{"formula": "MgSc2S4", "sg": "C2/m", "xc": "PBEsol", "net magnetic moment [μB per atom]": 0.00}
{"formula": "orthorhombic MgBe₃O₄", "sg": "No. 33", "xc": "HSE06", "computed least direct gap [eV]": 7.69, "density [g/cm³]": 3.08, "energy above competing phases [meV/atom]": 55}
{"formula": "La2IrO4", "sg": "C2/m", "xc": "r²SCAN", "remark": "the magnetic order is undecided", "largest atomic moment [μB]": 0.46, "magnetisation [T]": 0.00, "size of the spin polarisation at Fermi level [%]": 0.00}
{"formula": "orthorhombic V₅Mn₂Zn₃", "sg": "No. 25", "xc": "r²SCAN", "volume [Å³ per atom]": 13.6}
{"formula": "orthorhombic Fe₂PdSb₆", "sg": "No. 58", "xc": "r2SCAN+rVV10", "density [g/cm³]": 8.26, "energy above competing phases [meV/atom]": 37, "cohesive energy [eV/atom]": 3.55, "states at Fermi level [per eV per atom]": 0.15}
{"formula": "trigonal ZrO(NO₃)₂", "sg": "No. 163", "xc": "r2SCAN+rVV10", "volume [Å³ per atom]": 11.8}
{"formula": "trigonal LiSr₂HgSnBi", "sg": "No. 156", "xc": "r²SCAN", "density [g/cm³]": 6.54, "energy above competing phases [meV/atom]": 12, "cohesive energy [eV/atom]": 2.68, "states at Fermi level [per eV per atom]": 0.01}
{"formula": "rhombohedral Ga₂TeSe", "sg": "No. 160", "xc": "a fit to the RPA's screening (on r2SCAN's bands)", "inverse range of the screening [Å⁻¹]": 1.17}
{"formula": "Ti3WO8", "sg": "Pm", "xc": "r2SCAN+U", "density [g/cm³]": 5.83, "energy above competing phases [meV/atom]": 27}
{"formula": "monoclinic Mn₃FeB₁₆", "sg": "No. 10", "xc": "r²SCAN", "shear modulus [GPa]": 253, "Young's modulus [GPa]": 583}
{"formula": "cubic Y₂WN₄", "sg": "No. 227", "case": "spin-paired calculation", "xc": "r²SCAN", "density [g/cm³]": 6.99, "cohesive energy [eV/atom]": 6.34}
{"formula": "monoclinic BeV₂O₆", "sg": "No. 3", "xc": "HSE06", "formation energy [eV per atom]": -2.50}
{"formula": "hexagonal W₂CrCu₃", "sg": "No. 194", "xc": "r²SCAN", "net magnetic moment [μB per atom]": 0.00}
{"formula": "orthorhombic Ni₂B", "sg": "No. 64", "xc": "r²SCAN", "density [g/cm³]": 7.92, "energy above competing phases [meV/atom]": 60, "cohesive energy [eV/atom]": 5.39, "states at Fermi level [per eV per atom]": 0.26, "lab value": "Ni2B (CuAl2 type, I4/mcm): density 7.9 g/cm³"}
{"formula": "monoclinic ZnFeInO₄", "sg": "No. 8", "xc": "r2SCAN+U", "volume [Å³ per atom]": 11.9}
{"formula": "orthorhombic CaPdSn (2 1 0)", "sg": "No. 62", "xc": "r²SCAN", "surface energy [J/m²]": 0.88}
{"formula": "hexagonal NbMnGe", "sg": "No. 189", "xc": "r²SCAN", "shear modulus [GPa]": 90, "Young's modulus [GPa]": 226}
{"formula": "CuMgMnPtSe4", "sg": "P4/nmm", "xc": "r2SCAN+rVV10", "density [g/cm³]": 7.29, "energy above competing phases [meV/atom]": 154, "cohesive energy [eV/atom]": 3.91, "states at Fermi level [per eV per atom]": 0.28}
{"formula": "monoclinic CuMoO₄", "sg": "No. 4", "xc": "r2SCAN+U", "formation energy [eV per atom]": -1.48, "lab value": "CuMoO4 (P-1): formation enthalpy -225 kcal/mol (298 K)"}
{"formula": "tetragonal V₃FeCoPd₂Zn", "sg": "No. 99", "xc": "r²SCAN", "formation energy [eV per atom]": -0.22}
{"formula": "orthorhombic Y₂MoN₄", "sg": "No. 62", "xc": "r²SCAN", "volume [Å³ per atom]": 15.3}
{"formula": "SrLa2NiTe5", "sg": "Pmmm", "xc": "r²SCAN", "formation energy [eV per atom]": -1.38}
{"formula": "h-MgO", "sg": "P63/mmc", "xc": "r²SCAN", "net magnetic moment [μB per atom]": 0.00}
{"formula": "monoclinic GeAs", "sg": "C2/m", "xc": "r2SCAN+rVV10", "net magnetic moment [μB per atom]": 0.00}
{"formula": "tetragonal LaInTe₂", "sg": "No. 141", "xc": "rev-vdW-DF2", "density [g/cm³]": 5.92, "energy above competing phases [meV/atom]": 113}
{"formula": "monoclinic NbCrPt₅", "sg": "No. 6", "xc": "r²SCAN", "net magnetic moment [μB per atom]": 0.00}
{"formula": "rock-salt ScAs", "xc": "the RPA on the bulk modulus (on r2SCAN's orbitals)", "bulk modulus by the RPA [GPa]": 91}
{"formula": "monoclinic Nb₆Si", "sg": "No. 12", "xc": "r²SCAN", "density [g/cm³]": 7.92, "energy above competing phases [meV/atom]": 38, "cohesive energy [eV/atom]": 6.42, "states at Fermi level [per eV per atom]": 0.85}
{"formula": "Li2NiMn(PO4)2", "sg": "P21/m", "xc": "r2SCAN+U", "computed least direct gap [eV]": 3.14}
{"formula": "hexagonal Sc₃Co₃GaGe₂", "sg": "No. 189", "xc": "r²SCAN", "shear modulus [GPa]": 72, "Young's modulus [GPa]": 178}
{"formula": "hexagonal TaFe₂AlC₂", "sg": "No. 194", "xc": "r²SCAN", "density [g/cm³]": 8.63, "energy above competing phases [meV/atom]": 251, "cohesive energy [eV/atom]": 6.11, "states at Fermi level [per eV per atom]": 0.46}
{"formula": "Co4Al3Ge", "sg": "Im-3m", "xc": "r²SCAN", "net magnetic moment [μB per atom]": 0.00}